Relaxed structures from a DFT study of the ligand transfer Cl* + H(Me2amd) → Me2amd* + HCl (Me2amd = N,N'-dimethylacetamidinate), which hands Me2amd to the added Co atom (originally bonded to 4 Cl) on CoCl2(10-14) with one added CoCl2 unit

They can include metastable forms and reference structures, such as a clean host or a free molecule. Learned potentials proposed many of the starting structures, and made any amorphous part.

A slab (C4Cl50Co25H10N2, net moment 75 μB), relaxed in r2SCAN+rVV10 with the first 18 atoms held:
91
Lattice="12.6963 0 0 4.9352 11.6979 0 0 0 27.5" pbc="T T F"
Cl 12.586 0.162 6.004
Cl 2.826 2.115 6
Cl 5.766 4.064 6.002
Cl 8.706 6.013 6.003
Cl 11.646 7.96 6.004
Cl 14.584 9.909 6.005
Cl 7.898 0.851 6.411
Cl 10.836 2.801 6.411
Cl 13.774 4.753 6.413
Cl 4.016 6.702 6.414
Cl 6.955 8.65 6.414
Cl 9.894 10.598 6.411
Co 10.335 0.365 6.519
Co 13.272 2.317 6.518
Co 3.514 4.268 6.518
Co 6.454 6.216 6.52
Co 9.395 8.165 6.52
Co 12.332 10.114 6.519
Co 7.798 1.006 8.819
Co 10.734 2.954 8.819
Co 13.671 4.913 8.825
Co 3.905 6.868 8.838
Co 6.84 8.813 8.831
Co 9.788 10.759 8.816
Cl 10.203 0.57 8.859
Cl 5.415 1.412 8.865
Cl 13.137 2.523 8.855
Cl 8.349 3.36 8.866
Cl 3.377 4.483 8.855
Cl 11.288 5.304 8.869
Cl 6.306 6.434 8.858
Cl 14.226 7.266 8.901
Cl 9.246 8.379 8.853
Cl 4.455 9.223 8.906
Cl 12.197 10.323 8.855
Cl 7.395 11.159 8.873
Cl 7.735 1.109 11.258
Co 5.364 1.504 11.31
Cl 2.969 1.945 11.259
Cl 10.667 3.049 11.258
Co 8.286 3.459 11.308
Cl 5.886 3.894 11.314
Cl 13.605 4.992 11.274
Co 11.219 5.388 11.315
Cl 8.812 5.836 11.293
Cl 3.843 6.952 11.292
Cl 11.736 7.755 11.277
Cl 6.785 8.907 11.279
Co 4.385 9.324 11.344
Cl 9.733 10.852 11.252
Co 7.353 11.261 11.309
Co 14.149 7.346 11.358
Cl 14.687 9.701 11.434
Cl 4.976 11.683 11.43
Co 2.865 2.188 13.576
Co 8.692 6.033 13.632
Co 11.598 8.024 13.598
Cl 5.272 1.665 13.73
Cl 8.205 3.598 13.725
Co 5.789 4.076 13.664
Cl 11.099 5.535 13.735
Cl 7.373 11.43 13.74
Cl 10.285 0.524 13.848
Cl 13.972 7.44 13.796
Cl 4.322 9.418 13.766
Co 12.712 0.095 13.873
Co 14.551 9.827 13.883
Cl 12.218 10.2 13.942
Cl 13.298 2.388 14.025
Cl 3.532 4.309 14.186
Cl 6.453 6.235 14.194
Cl 9.36 8.182 14.184
Co 9.68 0.59 16.095
H 5.926 9.632 16.059
H 16.729 10.941 16.141
N 4.92 11.457 16.119
Cl 14.683 9.995 16.3
H 6.964 10.991 16.47
C 5.981 10.559 16.626
H 1.924 1.374 16.673
H 11.497 3.562 16.678
C 12.516 1.001 16.753
Cl 7.867 1.541 16.779
N 11.321 1.469 16.853
H 13.643 2.777 17.109
C 1.047 1.702 17.226
C 11.131 2.818 17.392
H 10.066 2.976 17.545
H 5.83 10.345 17.686
H 1.215 1.484 18.286
H 11.65 2.949 18.342

A slab (C4Cl50Co25H10N2, net moment 75 μB), relaxed in r2SCAN+rVV10 with the first 18 atoms held:
91
Lattice="12.6963 0 0 4.9352 11.6979 0 0 0 27.5" pbc="T T F"
Cl 12.586 0.162 6.004
Cl 2.826 2.115 6
Cl 5.766 4.064 6.002
Cl 8.706 6.013 6.003
Cl 11.646 7.96 6.004
Cl 14.584 9.909 6.005
Cl 7.898 0.851 6.411
Cl 10.836 2.801 6.411
Cl 13.774 4.753 6.413
Cl 4.016 6.702 6.414
Cl 6.955 8.65 6.414
Cl 9.894 10.598 6.411
Co 10.335 0.365 6.519
Co 13.272 2.317 6.518
Co 3.514 4.268 6.518
Co 6.454 6.216 6.52
Co 9.395 8.165 6.52
Co 12.332 10.114 6.519
Co 7.799 1.006 8.82
Co 10.734 2.954 8.819
Co 13.671 4.913 8.825
Co 3.905 6.869 8.837
Co 6.84 8.813 8.83
Co 9.788 10.76 8.816
Cl 10.202 0.569 8.859
Cl 5.416 1.413 8.865
Cl 13.137 2.524 8.855
Cl 8.35 3.361 8.866
Cl 3.376 4.483 8.855
Cl 11.29 5.306 8.869
Cl 6.306 6.434 8.858
Cl 14.226 7.266 8.9
Cl 9.246 8.379 8.853
Cl 4.455 9.223 8.905
Cl 12.196 10.323 8.855
Cl 7.396 11.161 8.873
Cl 7.735 1.109 11.258
Co 5.365 1.505 11.31
Cl 2.969 1.946 11.261
Cl 10.668 3.049 11.258
Co 8.287 3.46 11.307
Cl 5.887 3.895 11.313
Cl 13.606 4.993 11.274
Co 11.219 5.388 11.315
Cl 8.814 5.839 11.293
Cl 3.843 6.952 11.29
Cl 11.736 7.756 11.278
Cl 6.786 8.906 11.277
Co 4.386 9.323 11.343
Cl 9.733 10.852 11.251
Co 7.353 11.262 11.308
Co 14.149 7.346 11.357
Cl 14.686 9.699 11.434
Cl 4.976 11.683 11.432
Co 2.865 2.186 13.578
Co 8.693 6.033 13.632
Co 11.599 8.024 13.599
Cl 5.273 1.665 13.728
Cl 8.207 3.599 13.723
Co 5.789 4.075 13.664
Cl 11.101 5.536 13.735
Cl 7.374 11.427 13.739
Cl 13.973 7.439 13.796
Cl 4.321 9.411 13.764
Co 12.715 0.09 13.876
Cl 10.286 0.515 13.853
Co 14.554 9.823 13.884
Cl 12.222 10.198 13.947
Cl 13.3 2.384 14.038
Cl 3.533 4.308 14.186
Cl 6.454 6.234 14.196
Cl 9.361 8.182 14.186
H 5.943 9.625 16.042
Co 9.677 0.57 16.1
H 16.736 10.921 16.138
N 4.924 11.442 16.119
Cl 14.69 9.978 16.306
H 6.97 10.987 16.47
C 5.99 10.546 16.618
H 1.916 1.378 16.673
H 11.514 3.537 16.745
C 12.514 0.979 16.764
Cl 7.859 1.527 16.762
N 11.317 1.44 16.87
C 1.042 1.679 17.246
H 13.624 2.756 17.164
C 11.12 2.78 17.43
H 10.053 2.944 17.553
H 5.839 10.319 17.676
H 1.224 1.429 18.296
H 11.61 2.886 18.399

A slab (C4Cl50Co25H10N2, net moment 75 μB), relaxed in r2SCAN+rVV10 with the first 18 atoms held:
91
Lattice="12.6963 0 0 4.9352 11.6979 0 0 0 27.5" pbc="T T F"
Cl 12.586 0.162 6.004
Cl 2.826 2.115 6
Cl 5.766 4.064 6.002
Cl 8.706 6.013 6.003
Cl 11.646 7.96 6.004
Cl 14.584 9.909 6.005
Cl 7.898 0.851 6.411
Cl 10.836 2.801 6.411
Cl 13.774 4.753 6.413
Cl 4.016 6.702 6.414
Cl 6.955 8.65 6.414
Cl 9.894 10.598 6.411
Co 10.335 0.365 6.519
Co 13.272 2.317 6.518
Co 3.514 4.268 6.518
Co 6.454 6.216 6.52
Co 9.395 8.165 6.52
Co 12.332 10.114 6.519
Co 7.802 1.004 8.82
Co 10.73 2.958 8.818
Co 13.666 4.924 8.822
Co 3.905 6.871 8.842
Co 6.837 8.813 8.828
Co 9.792 10.752 8.817
Cl 10.201 0.57 8.858
Cl 5.422 1.405 8.858
Cl 13.133 2.532 8.853
Cl 8.348 3.359 8.871
Cl 3.374 4.49 8.855
Cl 11.283 5.309 8.87
Cl 6.306 6.434 8.859
Cl 14.228 7.276 8.906
Cl 9.245 8.375 8.854
Cl 4.453 9.218 8.909
Cl 12.198 10.319 8.856
Cl 7.403 11.157 8.862
Cl 2.982 1.943 11.22
Cl 7.737 1.104 11.263
Co 5.37 1.498 11.3
Cl 10.659 3.05 11.259
Co 8.281 3.454 11.318
Cl 5.883 3.891 11.298
Cl 13.603 5.001 11.264
Co 11.215 5.391 11.318
Cl 8.806 5.831 11.301
Cl 3.846 6.963 11.305
Cl 11.732 7.756 11.282
Cl 6.789 8.914 11.279
Cl 9.726 10.849 11.257
Co 7.349 11.261 11.296
Cl 4.965 11.694 11.335
Co 14.148 7.354 11.366
Co 4.392 9.329 11.362
Cl 14.695 9.706 11.473
Co 2.846 2.198 13.529
Co 5.778 4.102 13.64
Co 8.686 6.034 13.642
Co 11.603 8.017 13.606
Co 12.634 0.219 13.723
Cl 5.252 1.672 13.717
Cl 8.18 3.597 13.743
Cl 11.092 5.527 13.738
Cl 7.298 11.473 13.735
Cl 13.268 2.468 13.824
Cl 13.972 7.412 13.793
Cl 4.368 9.526 13.778
Cl 10.288 0.545 13.932
Co 14.568 9.808 13.942
Cl 12.234 10.185 13.958
Cl 3.519 4.312 14.181
Cl 6.438 6.254 14.167
Cl 9.363 8.18 14.184
H 13.648 4.149 16.13
Co 10.585 0.218 16.23
H 6.359 10.531 16.162
Cl 14.739 9.788 16.296
N 12.569 0.282 16.486
H 2.5 0.641 16.467
H 2.406 2.407 16.635
H 4.796 9.898 16.662
C 13.217 1.409 16.777
C 5.497 10.716 16.807
H 11.515 2.463 16.918
N 12.534 2.537 16.913
C 2 1.457 16.981
C 13.098 3.868 17.031
H 12.272 4.563 17.157
Cl 9.471 1.727 17.353
H 5.828 10.704 17.848
H 13.754 3.951 17.899
H 2.23 1.374 18.048

A slab (C4Cl49Co25H9N2, net moment 75 μB), relaxed in r2SCAN+rVV10 with the first 18 atoms held:
89
Lattice="12.6963 0 0 4.9352 11.6979 0 0 0 27.5" pbc="T T F"
Cl 12.586 0.162 6.004
Cl 2.826 2.115 6
Cl 5.766 4.064 6.002
Cl 8.706 6.013 6.003
Cl 11.646 7.96 6.004
Cl 14.584 9.909 6.005
Cl 7.898 0.851 6.411
Cl 10.836 2.801 6.411
Cl 13.774 4.753 6.413
Cl 4.016 6.702 6.414
Cl 6.955 8.65 6.414
Cl 9.894 10.598 6.411
Co 10.335 0.365 6.519
Co 13.272 2.317 6.518
Co 3.514 4.268 6.518
Co 6.454 6.216 6.52
Co 9.395 8.165 6.52
Co 12.332 10.114 6.519
Co 7.802 1.004 8.815
Co 10.736 2.95 8.819
Co 13.671 4.914 8.823
Co 3.904 6.875 8.839
Co 6.837 8.816 8.836
Co 9.785 10.761 8.814
Cl 10.204 0.567 8.86
Cl 5.42 1.413 8.855
Cl 13.137 2.523 8.856
Cl 8.353 3.359 8.862
Cl 3.376 4.487 8.853
Cl 11.287 5.302 8.869
Cl 6.305 6.437 8.858
Cl 14.225 7.267 8.898
Cl 9.244 8.379 8.853
Cl 4.455 9.226 8.919
Cl 12.197 10.322 8.854
Cl 7.393 11.162 8.876
Cl 2.986 1.955 11.245
Cl 9.738 10.856 11.244
Cl 7.738 1.111 11.256
Co 5.369 1.507 11.295
Cl 10.662 3.047 11.262
Co 8.286 3.459 11.302
Cl 5.893 3.902 11.288
Cl 13.604 4.993 11.27
Co 11.219 5.383 11.312
Cl 8.81 5.834 11.292
Cl 3.841 6.953 11.293
Cl 11.73 7.749 11.273
Cl 6.788 8.908 11.285
Co 7.347 11.269 11.312
Co 14.148 7.342 11.354
Co 4.384 9.333 11.367
Cl 14.676 9.691 11.444
Cl 4.977 11.679 11.47
Co 2.86 2.195 13.562
Co 5.772 4.12 13.622
Co 8.689 6.051 13.626
Co 11.596 8.017 13.591
Cl 5.286 1.693 13.719
Cl 8.189 3.611 13.741
Cl 11.088 5.535 13.737
Cl 7.428 11.437 13.733
Cl 10.239 0.511 13.817
Cl 13.963 7.425 13.799
Cl 4.305 9.399 13.787
Co 14.553 9.803 13.9
Cl 12.221 10.191 13.934
Co 0.088 0.085 13.985
Cl 13.31 2.442 13.956
Cl 3.534 4.326 14.181
Cl 6.45 6.264 14.179
Cl 9.363 8.192 14.19
Co 10.854 0.039 15.935
H 5.971 9.715 15.922
N 5.172 11.641 16.032
Cl 14.616 9.911 16.348
H 11.782 3.679 16.492
C 6.052 10.594 16.557
H 7.101 10.903 16.561
C 12.881 1.133 16.72
N 11.665 1.607 16.795
H 2.304 1.333 16.936
H 1.393 2.854 16.948
C 11.384 2.963 17.219
C 1.388 1.812 17.273
H 10.306 3.099 17.276
H 5.759 10.315 17.573
H 11.816 3.181 18.199
H 1.368 1.807 18.367
